Simulation summary

## AlAm3S6 [Cmc21]
r2SCAN results
electrons per atom (filled shells, Al 3p): 1.6
electrons per atom (filled shells, Am 6d): 1.9
electrons per atom (filled shells, Am 5f): 6.4
band centre from the Fermi level (filled shells, Am 5f): -1.04 eV
electrons per atom (filled shells, S 3p): 4.6
band centre from the Fermi level (filled shells, S 3p): -2.79 eV